Simulation summary

| crystal | symmetry | system | method | remark | result | expt. |
|---|---|---|---|---|---|---|
| ZrNb$_{3}$WC$_{5}$ | R3m, No. 160 | - | PBE | - | theoretical E$_{g}$ 0.00 eV | - |
| ordered W$_{0.5}$Mo$_{0.5}$S$_{2}$ | - | two-dimensional structure, biaxially strained in plane by +1% | PBEsol | - | lowest ω$_{opt}$(Γ) (< 0 if imaginary) 141.3 1/cm | - |
| WMoSe$_{3}$Te | P3m1, No. 156 | +0.8% equibiaxial strain in (0001) | rev-vdW-DF2 | - | (0001) out-of-plane strain -0.370 % | - |
| forsterite (Mg$_{2}$SiO$_{4}$) | Pnma, No. 62 | - | PBEsol | - | hole effective mass (harmonic mean over directions) 2.101 mₑ | - |
| MoReS$_{2}$Se$_{2}$ | P3m1, No. 156 | - | PBE | - | magnetic moment per atom 0.02 μB/atom | - |
| ReMoTe$_{4}$ | - | two-dimensional structure | PBE | - | DOS within ~0.2 eV of E$_{F}$ 0.365 states/eV per atom | - |
| BaSr$_{2}$Ti$_{3}$O$_{9}$ | P4/mmm, No. 123 | +3% axial strain along [110] at fixed cross-section | LAK | - | hole effective mass (harmonic mean over directions) 1.229 mₑ | - |
| alpha-SnSe | - | - | GLLB-SC | - | effective mass of electrons 0.17 mₑ | - |
| MgCu$_{3}$S$_{4}$ | P4mm, No. 99 | pressurized to 12 GPa | PBE | - | volumetric strain -19.71 % | - |
| Mo$_{3}$VS$_{8}$ | Pmm2, No. 25 | - | LDA | doubtful: it includes the strain energy of another functional's geometry | formation energy -1.08 eV atom⁻¹ | - |
| ordered NiCl$_{1.5}$Br$_{0.5}$ | C2/m, No. 12 | +1% equibiaxial strain in (001) | rev-vdW-DF2 | - | cell volume per atom 20.8 Å3/atom | - |
| L11 CoPt | - | (0001)-layered antiferromagnetic order | PBE | - | magnetic moment per atom 0.00 μB/atom | CoPt (CuAu type, P4/mmm): saturation moment per atom 1 μB (0 K, ordered state) |
| Zn$_{3}$S$_{2}$Se | P3m1, No. 156 | - | PBE | - | cell volume per atom 21.3 Å3/atom | - |
| Pb5S4Se | C2/m | -1.5% biaxial strain in the (001) plane | LDA | - | cell volume per atom 25.1 Å3/atom | - |
| NdFeAuSi3 | P-6m2 | - | MACE-MPA-0 (machine-learned potential) | - | lowest ω$_{opt}$(Γ) (< 0 if imaginary) -66.74 1/cm | - |
| ordered Ge$_{0.75}$Sn$_{0.25}$Te | P4/mmm, No. 123 | - | PET-OMAD-S (machine-learned potential) | - | cell volume per atom 27.0 Å3/atom | - |